CdSn3O4 (space group P4mm), on the lattice of MgSn3O4
functional: HSE06@PBE
theoretical bandgap energy: 0.72 eV

orthorhombic CsGaOSe (space group Pmm2, No. 25)
functional: PW91
N(E) within ~0.2 eV of E_F: 0.204 states/eV per atom
Fermi-surface average of v_F: 3.358 10⁵ m/s

HfZrSiGe (space group Pm)
functional: MACE-MPA-0 (machine-learned potential)
polycrystalline shear modulus in the Voigt-Reuss-Hill approximation: 92.36 GPa
polycrystalline Young's modulus (Hill): 227.3 GPa

YNi2Ge2 (space group I4/mmm)
functional: PET-OMat-S (machine-learned potential)
heat of formation: -0.69 eV atom⁻¹

defect chalcopyrite HgAl2Se4, under biaxial strain of -3% in the (110) plane
functional: MACE-MPA-0 (machine-learned potential)
strain energy E_s: 11.07 meV atom⁻¹
mean biaxial stress (tension positive): -2.199 GPa

rhombohedral Sn3Si2Ge5 (space group R3m, No. 160)
functional: MACE-MPA-0 (machine-learned potential)
minimum optical phonon frequency ω_min at the Γ point (imaginary modes negative): 34.77 cm-1

RhNi4 (space group R-3m)
functional: PET-OMat-S (machine-learned potential)
stiffness matrix element C44: 91.75 GPa

trigonal PbCdSeTe (space group P3m1, No. 156)
functional: MACE-MPA-0 (machine-learned potential)
heat of formation: -0.41 eV atom⁻¹

rhombohedral Rb4PtPdF12 (space group R-3m, No. 166), at 1.5 GPa
functional: DFT (PBE)
remark: doubtful
electron effective mass: 4.24 m_0

tetragonal CdFeO2 (space group P4/mmm, No. 123)
functional: RPBE
net magnetic moment μ: 1.01 μB per atom

orthorhombic Ga4P2AsSb (space group Amm2, No. 38)
functional: GFN1-xTB (tight binding)
minimum optical phonon frequency ω_min at the Γ point (imaginary modes negative): 35.33 cm-1

tetragonal Ca2TiTaO6 (space group I4/m, No. 87)
functional: DFT (PBEsol)
heat of formation: -3.14 eV atom⁻¹